Calculated properties

AlSb (110) (F-43m) with a PbTiO3 (110) (Pm-3m) overlayer, coincidence cell 2; r²SCAN+rVV10 with HSE06 band edges; valence band discontinuity ΔEv (positive if higher in PbTiO3) -1.76 eV; conduction band discontinuity ΔEc (positive if higher in PbTiO3) -0.604 eV
NaInSe2 (11-20) (R-3m) with a SrS (100) (Fm-3m) overlayer; r²SCAN+rVV10 with HSE06 band edges; valence band discontinuity ΔEv (positive if higher in SrS) -0.116 eV; conduction band discontinuity ΔEc (positive if higher in SrS) 1.52 eV
SrHfO3 (010) (Pnma) with an AlAs (110) (F-43m) overlayer, coincidence cell 3; r²SCAN+rVV10 with HSE06 band edges; valence band discontinuity ΔEv (positive if higher in AlAs) 3.41 eV; conduction band discontinuity ΔEc (positive if higher in AlAs) -0.348 eV
DyNiSb (100) (F-43m) with a MgSe (100) (Fm-3m) overlayer; r²SCAN+rVV10 with HSE06 band edges (remark: 4f levels left out); valence band discontinuity ΔEv (positive if higher in MgSe) -2.04 eV; conduction band discontinuity ΔEc (positive if higher in MgSe) 0.0620 eV